DFT results

alpha-Al2O3 (R-3c), C on Al's site next to a vacancy of O, charge +3, C1 symmetry, local vibrational mode: the 3rd highest of 3, mostly of atoms other than the defect's C; RPBE at r2SCAN's lattice (remark: its lab check passed, but had no case like this); harmonic wavenumber: 1070 cm-1
W (110), bare, reaction CHO2* → H* + CO2 at a full inhibitor layer of HCOOH (bound by HCOOH → CHO2* + ½ H2; 7.4 per nm²), supercell area of 1.48 nm²; transition-state theory on r2SCAN+rVV10 (remark: this method missed its lab check on layers' densities and losses); Arrhenius activation energy of desorption of the gaseous product (250 °C): 1.53 eV; log10 of the prefactor of desorption of the gaseous product in s⁻¹ (250 °C): 17.1; log10 of the rate constant of desorption of the gaseous product in s⁻¹ (250 °C): 2.3
Co (0001), bare, MoCl5 adsorbed on a full inhibitor layer of aniline (bound by aniline → C6H6N* + ½ H2; 2.0 per nm²), supercell area of 1.47 nm²; r2SCAN+rVV10 (remark: not checked against measurements; the inhibitors move aside, over an unknown barrier); molecular adsorption energy (negative if bound): -3.60 eV
one added water molecule (whole or as two hydroxyls) in amorphous Ga-Zn oxide (Ga:Zn = 1:5), at a site beside a void where it rests at charge 0 as two hydroxyls, with O bonded to Ga at 1.90 Å, Zn at 2.01 Å, Zn at 2.10 Å, and O bonded to Zn at 1.95 Å, Zn at 2.06 Å, Fermi level at the conduction band minimum, against water vapour; HSE06 (remark: a learned potential made the glass; not checked against measurements, and a related check on crystals missed; without dispersion; one site in one model); formation energy (charge 0): -1.34 eV
amorphous SiO2 with 4.1 OH per nm², etch step (*O)SiF3 + HCl(g) → *OH + SiClF3(g) (HCl breaking the last Si-O back bond; once the site has reacted with 2 HF), at a site where one Si atom starts bonded to F at 1.56, F at 1.57, F at 1.57, O at 1.60 Å, 1.45 nm² cell; ωB97M-V//r2SCAN+rVV10 (remark: not checked against measurements; a better way to the gas may need less; one patch of a glass that a learned potential made; one site of one small amorphous model; the surface is metastable, as it has a lower form); desorption energy of the gaseous product: 0.40 eV
O-vacancy defect near the interface between Al₂O₃ and Al₀.₂₅Ga₀.₇₅N(0001), depth 3.6 Å in a-Al₂O₃ from interface 1 with the Ga face (0001) of Al₀.₂₅Ga₀.₇₅N, site with 3 Al neighbours; HSE06 (remark: one site in one model; this method missed its lab check); isotropic Al-27 hyperfine coupling of the atom with the most spin (charge state +1): 713.4 MHz
gaseous GeMe3(NHMe), name: trimethyl(methylamino)germane; ωB97M-V//ωB97X-D3(BJ); N 2p share of the orbital emptied by vertical ionization: 72 %; C 2p share of the orbital emptied by vertical ionization: 12 %; H 1s share of the orbital emptied by vertical ionization: 10 %; root-mean-square radius of the orbital emptied by vertical ionization: 1.6 Å
Ge, (V_Ge + V_Ge) complex, at the measured lattice, charge -1, spin 1/2, about Cs symmetry, nucleus: Ge with 4 Ge at 2.45 to 2.50 Å, 4.48 Å from the atom with the most spin, mean of 2 alike; DD-PBE0 on HSE06 geometries (remark: this charge is never the stable one; may be spin-contaminated); net spin on the atom (in its Voronoi cell): 0.012 electrons
thermal ALD Ru on Ru(0001), pulse sequence Ru(C5H5)(CO)2(C2H5) → O₃, doses: 10 Pa for 2 s then 100 Pa for 10 s, with 5 s purges; a mean-field microkinetic model on optB88-vdW//rev-vdW-DF2 (worse than guessing on published processes) (remark: this model missed its lab check; the model has no sink for the precursor's carbon, so any that stays limits growth; self-limited growth); net Ru growth per cycle (300 °C): 2.9 atoms/nm²; net Ru growth per cycle (400 °C): 3.0 atoms/nm²
gaseous ZnCl(OPh), name: chloro(phenoxo)zinc; r2SCAN-D4//ωB97X-D3(BJ) (remark: not checked against measurements); vertical ionization energy: 8.14 eV; adiabatic ionization energy: 7.92 eV; vertical electron affinity: 0.29 eV; adiabatic electron affinity: 1.30 eV; anion vertical detachment energy: 2.77 eV
lone hafnium atom on a free-standing one-layer 1H-WS₂ membrane with one missing S atom in the top face; HSE06+rVV10 on r2SCAN+rVV10 geometries (remark: not checked against measurements); barrier to pass through the sheet from where it lands (from above): 6.33 eV; barrier to pass through the sheet from where it lands (from below): 2.55 eV
Ru-Al compound RuAl (Pm3̄m, #221), free-standing (110) nanofilm (thickness 0.63 nm), 3 layers of atoms, upper face decorated with ordered nitrogen adatoms (7.9 nm⁻²), J ∥ [11̄0], T = 300 K; PBEsol on rescaled r2SCAN geometries (remark: not checked against measurements); ballistic conductance per width: 3.47 G₀/nm; ballistic conductance per cross-sectional area: 0.426 ×10¹⁵ S/m²; ratio to the bulk's ballistic conductance per area: 0.311; ratio to the bulk's conductivity (at the same constant relaxation time): 0.137; ratio to the clean film's ballistic conductance (along the same crystal direction): 0.467
amorphous oxide with a metal composition of In:Ga:Zn = 1:4:1, Ga atom (neighbours O at 1.86, 1.87, 2.00 and 2.09 Å; nearest metal Ga at 3.01 Å; 1.81 Å from the defect) with the most spin in its sphere at an O vacancy (charge +1; the missing O was bonded to 3 Ga; nearest metals Ga at 1.8 Å, Ga at 2.0 Å, Ga at 2.2 Å, Ga at 3.1 Å and Zn at 3.1 Å); LAK on r2SCAN geometries (remark: not checked against measurements; a learned potential made the glass; it may ionize in a larger cell; the isotropic part lacks core polarization; this form is never the stable one in HSE06); isotropic ⁶⁹Ga hyperfine coupling: 2457 MHz; principal ⁶⁹Ga hyperfine value (smallest in size): 2400 MHz; principal ⁶⁹Ga hyperfine value (middle in size): 2406 MHz; principal ⁶⁹Ga hyperfine value (largest in size): 2565 MHz
N-vacancy defect near the interface between SiO₂ and GaN(11̄00), 1.8 Å from the interface 2 plane, in GaN, coordinated to 4 Ga; HISS (remark: one site in one model; not converged with the cell's size; the same calculation in HSE06 missed its lab check); effective correlation energy U (charge -1): 1.74 eV; effective correlation energy U (charge -2): -0.27 eV
Si, Auᵢ center, N↑ − N↓ equivalent to 1 μB at q = 0 and 0 μB at q = -1, higher-lying local minimum at q = -1; DD-r2SCAN (remark: one charge is never the lowest (negative U); such values missed their lab check); vertical emission energy if radiative (electron capture at charge 0): 0.07 eV; vertical photoionization energy (electron release from charge -1): 0.08 eV; vertical emission energy if radiative (hole capture at charge -1): 1.06 eV; vertical photoionization energy (hole release from charge 0): 1.08 eV
perovskite-type SrTiO₃, (110) film at -3% biaxial strain, space group Imma, pseudocubic axes a ≤ b, single domain at 0 K and fixed strain; LDA (remark: the same calculation in r2SCAN+rVV10 missed its lab check; functionals disagree on whether it's polar; omits the quantum motion that keeps real SrTiO3 non-polar); permittivity between fields of ±1 MV/cm (normal to the film): 209; polarization induced by 1 MV/cm (normal to the film): 18.46 μC/cm²; energy density stored at 1 MV/cm (normal to the film): 6.32 J/cm³
gaseous Ni(MeCp)F, name: fluoro(methylcyclopentadienyl)nickel; binary-encounter-Bethe (BEB) theory on Hartree-Fock orbitals with an ωB97M-V threshold (remark: not checked against measurements; its ionization threshold is unsure; Hartree-Fock's electronic state may differ from DFT's); total electron-impact ionization cross section at 70 eV: 15.2 Å²; total electron-impact ionization cross section at 100 eV: 15.4 Å²; total electron-impact ionization cross section at 200 eV: 13.1 Å²; total electron-impact ionization cross section at 500 eV: 8.22 Å²; total electron-impact ionization cross section at 1000 eV: 5.15 Å²
bare (111)-oriented gold surface, ordered monolayer of the phosphonic acid C18H39O3P (R-PO(OH)2 → RPO3H* + ½ H2, R = octadecyl); BEEF-vdW on rev-vdW-DF2 geometries (remark: this kind of calculation missed its lab check; without the herringbone reconstruction); packing density with the lowest energy per molecule (out of 3.43, 3.92 and 4.58): 3.43 molecules/nm²
4H-SiC, Mg_Si center, 4H polytype, charge -2, C3v symmetry, local vibrational mode: the 3rd highest of 4, mostly of atoms other than the defect's Mg, degenerate, in a phonon gap; r2SCAN; share of the mode's kinetic energy (on a C 2.08 Å from the defect's Mg, the higher in share of 2 such): 0.35; share of the mode's kinetic energy (on a C 2.08 Å from the defect's Mg, the lower in share of 2 such): 0.28; share of the mode's kinetic energy (on the defect's Mg): 0.09
Ni-Al compound NiAl (Pm3̄m, #221), free-standing (100) nanofilm (thickness 0.72 nm), 5-atomic-layer slab, Al termination on both surfaces, ordered F overlayer adsorbed on the upper one at a coverage of 6.1 atoms/nm²; r2SCAN; relaxed interlayer spacing (layers 1 and 2 from the top): 1.307 Å; relaxed interlayer spacing (layers 2 and 3 from the top): 1.516 Å; relaxed interlayer spacing (layers 3 and 4 from the top): 1.498 Å
gas-phase fragmentation of RuO₂I⁺ to I⁺ and neutral RuO₂; ωB97M-V//ωB97X-D3(BJ) (remark: not checked against measurements; includes a large, rough spin-orbit shift; a ground state's spin is unsure); dissociation energy at 0 K: 2.37 eV
W in place of one Cu atom 1.8 Å below the Cu(100) surface; rev-vdW-DF2 (remark: this method missed its lab check on pure metals); substitution energy (W taken from solid W, Cu returned to solid Cu): 2.03 eV; segregation energy (from the like site 5.4 Å deep, negative if this site is favored): 0.01 eV
gaseous NiI(NH2), name: amidoiodonickel; r2SCAN-D4//ωB97X-D3(BJ) (remark: not checked against measurements; an electronic state is unsure); vertical ionization energy: 8.72 eV
a free-standing (110) film of 8 cation layers cut from cubic (fluorite, Fm-3m) CeO2, with 2 H2O taken up on each face per 42 Å² cell; r2SCAN+rVV10 (remark: not checked against measurements; sensitive to the arrangement of H; the k-mesh can miss a band edge); electron affinity (from the bulk band edge, mean of both faces): 3.58 eV